clean (0001) surface of ruthenium, Br atom (bonded to 3 Ru of the surface; one of 2 alike) of reacted Br2 (split into 2 × Br (on Ru)), 0.99 nm⁻² coverage; r2SCAN+rVV10 (remark: other products may be lower); minimum adsorbate–substrate bond length d(Br–Ru) 2.59 Å; longest adsorbate–surface Br–Ru bond 2.60 Å; height h above the top non-H atom of the adsorbate-free slab 2.1 Å